Calculated properties

With rVV10, we obtain for the NiAs-type VP (10-10) surface (slab thickness = 10.7 Å) a WF of 4.90 eV. Calculations on the ordered Si0.5Sn0.25Ge0.25 (110) surface (P4/mmm) (slab thickness = 8.2 Å) with DFT (PBE) yield a WF of 4.37 eV. With DFT-LDA, we obtain for the NiCo2Si6 (100) surface (Immm) (slab thickness = 5.7 Å) a WF of 5.06 eV. Calculations on a (0001) surface slab of Mg3Au (around 13 angstroms thick, outermost magnesium swapped out for silver) with DFT (PBEsol) yield a WF of 4.12 eV.